First-principles data

Q: What does GGA-PBEsol give for a neutral oxygen vacancy defect (Vac(O)) (4-fold site) in Pt3ZnO6 (space group #65) (30-atom cell, from the pure elements)?
A: The formation enthalpy is 3.07 eV.

Q: What does rev-vdW-DF2 give for CaSnF2I2 (space group #99)?
A: The volume is 24.8 Å³/atom.

Q: What does PBE+D3(BJ) give for As substituting for Se in HfZr2S5Se (space group P3m1) (1 in 4) (remark: doubtful)?
A: The c-axis lattice parameter is 17.35 Å.

Task: estimate the MACE-MPA-0 (machine-learned potential) result for Ge3SnSi2N8 (space group #5).
Answer: volume 11.7 Å³/atom

Q: What does r²SCAN give for Ta2W3CN4 (space group #187)?
A: The density of states within about 0.4 eV of the Fermi energy is 0.364 states/eV per atom.

Q: What does rev-vdW-DF2 give for bromine incorporated on the selenium sublattice (Br(Se)) in hafnium diselenide (HfSe2) (space group #164) (under -3% of biaxial strain in the (0001) plane, 1 in 18) (remark: doubtful: it includes the strain energy of another functional's geometry)?
A: The ΔE_sub is -0.39 eV.

Task: estimate the PBE+D3(BJ) result for the (100) surface of CuSbS2 (space group Pnma) (12.0 Å film) (remark: doubtful: it includes the strain energy of another functional's geometry).
Answer: surface energy 0.68 J/m2

Q: What does r2SCAN+rVV10 give for the (100) face of AlNO4 (space group #82) (9.2 Å film) (remark: doubtful: it includes the strain energy of another functional's geometry)?
A: The surface energy is -0.38 J/m2.

Task: estimate the GGA-PBE result for a neutral gold-on-sodium antisite defect (Au(Na)) in NaAu2 (space group #141) (under -0.5% of biaxial strain in the (001) plane, 24-atom cell).
Answer: density of states within about 0.4 eV of the Fermi energy 0.264 states/eV per atom

Task: estimate the PET-OMat-S (machine-learned potential) result for In4NPAs2 (space group R3m).
Answer: formation energy per atom -0.02 eV/atom

Task: estimate the r²SCAN result for Ni2GeSi (space group #4).
Answer: volume 12.0 Å³/atom

Task: estimate the optB88-vdW result for an atomically thin sheet of WMoSe4 (space group #51) (1 layer).
Answer: electron affinity 3.88 eV

Q: What does GGA-PBEsol give for the (110) surface of MnCoCuAl (space group P4mm) (8.3 Å film) (remark: not the ground state)?
A: The density of states within about 0.2 eV of the Fermi energy is 0.601 states/eV per atom, the spin polarization near E_F is -6.86 % and the largest local magnetic moment (spin contribution) is 3.620 Bohr magnetons.

Task: estimate the r²SCAN result for the (110) surface of Zr2TiN3 (space group I4/mmm) (9.0 Å film).
Answer: electron work function 2.14 eV

Q: What does LDA give for Cd substituting for Mg (site 1 of 7) in BaMg14Ga (space group Amm2) (1 in 28)?
A: The a is 10.14 Å, the unit cell dimension b is 6.257 Å, the c-axis lattice parameter is 11.65 Å, the avg. dopant–NN distance (12 neighbors) is 3.142 Å and the lattice volume change on a per-atom basis is -0.557 %.

Task: estimate the HSE06@PBE result for the (11-20) face of GaAlSb2 (space group #160) (8.7 Å film).
Answer: ionisation energy 4.94 eV

Task: estimate the HSE06@PBE result for Sn3S2Se4 (space group Cm).
Answer: computed band gap 1.21 eV

Q: What does r²SCAN give for phosphorus incorporated on the selenium sublattice (P(Se)) (next to 4 Hg) in HgZn2S2Se (space group #156) (1 in 6) (remark: doubtful: the moment doesn't fit the electron count, so bands are partly filled on this k-mesh)?
A: The total magnetic moment per cell is 0.556 Bohr magnetons and the largest local magnetic moment (spin contribution) is 0.072 Bohr magnetons.

Q: What does GGA-PBEsol give for a neutral bromine vacancy defect (Vac(Br)) (site 1 of 3) in Na2ZnBr4 (space group #62) (28-atom cell)?
A: The maximum displacement of a host atom from its unrelaxed position is 0.203 Å.

Task: estimate the GGA-PBEsol result for the (100) surface of BaHCl (space group P4/nmm) (10.9 Å film).
Answer: electron affinity 1.26 eV

Task: estimate the GGA-PBE result for the (11-20) face of Ga2NAs (space group #156) (5.4 Å film).
Answer: ionisation energy 5.06 eV

Q: What does GGA-PBEsol give for Ge5Si (space group #156)?
A: The computed widest gap in the density of states around E_F is 0.293 eV and the computed occupied-unoccupied gap is 0.293 eV.

Q: What does GGA-PBE give for a thin (100)-oriented layer of vanadium dioxide (VO2) (about 9 Å thick, with Se for the outermost O)?
A: The net magnetic moment μ is 0.36 μB per atom.

Q: What does r2SCAN+D3(BJ) give for a sheet of SiS2 (space group P42/nmc) (3 layers)?
A: The average nearest-neighbour interatomic distance is 2.145 Å, the thickness between the outermost atoms is 13.77 Å and the mean layer spacing is 5.547 Å.